Computed values

formula	symmetry	case	method	substitution energy [eV]
TiPd2	I4/mmm	Zr substituting for Ti, 1 in 9	r2SCAN meta-GGA	-0.26